According to revPBE, the (11-20) surface of VCrMo2N4 in P-3m1 (4.2 Å film) (remark: doubtful: it includes the strain energy of another functional's geometry) has a specific surface energy of 2.31 J m-2.
When Al2O3 (phase not stated) is measured, the mean surface energy is 0.905 J/m² (polycrystal). According to PBEsol, the Al₂O₃(112̄0) surface in R3m (d_slab = 7.5 Å) has a specific surface energy of 1.66 J m-2.
At the PBEsol level, the W₂NbSiGe₅(010) surface in Cm (d_slab = 4.7 Å) shows a specific surface energy of 1.86 J m-2.
According to PBEsol, the CdPtY(110) surface in I4mm (d_slab = 10.3 Å) has a specific surface energy of 0.99 J m-2.
At the PBEsol level, the IrTe₂(010) surface in C2/m (d_slab = 8.0 Å) shows a specific surface energy of 1.12 J m-2.
At the PBE level, the (100) surface of SrCoNiAs2 in I-4m2 (6.0 Å film) shows a specific surface energy of 0.88 J m-2.
According to SevenNet-0+D3(BJ) (machine-learned potential), the (100) surface of Rb3PtO2 in P42/mnm (13.0 Å film) has a specific surface energy of 0.42 J m-2.
According to r2SCAN+rVV10, the (010) surface of Hf2TiC3 in Cmmm (13.5 Å film) (remark: doubtful: it includes the strain energy of another functional's geometry) has a specific surface energy of 2.11 J m-2.
According to PET-OMAD-S (machine-learned potential), the VGaC₂(112̄0) surface in P6₃mc (d_slab = 6.6 Å) has a specific surface energy of 1.95 J m-2.
At the LDA level, the (010) surface of orthorhombic PtSi in Pnma (7.2 Å film) shows a specific surface energy of 1.80 J m-2.
According to PBEsol, the IrSbTe(100) surface in Pca2₁ (d_slab = 12.8 Å) has a specific surface energy of 1.19 J m-2.
At the PBEsol+D3(BJ) level, the AlN(101̄0) surface (d_slab = 5.4 Å) (remark: doubtful: it includes the strain energy of another functional's geometry) shows a specific surface energy of 2.55 J m-2.
According to PET-OMat-S (machine-learned potential), the MoWTaP₃(112̄0) surface in P3m1 (d_slab = 4.8 Å) has a specific surface energy of 2.07 J m-2.
According to LDA, the NiPtGe₂(010) surface in Pmc2₁ (d_slab = 17.8 Å) has a specific surface energy of 2.06 J m-2.
According to WC, the B2 CdSc(110) surface in Pm3̄m (d_slab = 12.3 Å) (remark: doubtful: it includes the strain energy of another functional's geometry) has a specific surface energy of 1.27 J m-2.
According to PBEsol, the (001) surface of ZrS in P4/nmm (16.1 Å film) (remark: doubtful: it includes the strain energy of another functional's geometry) has a specific surface energy of 0.49 J m-2.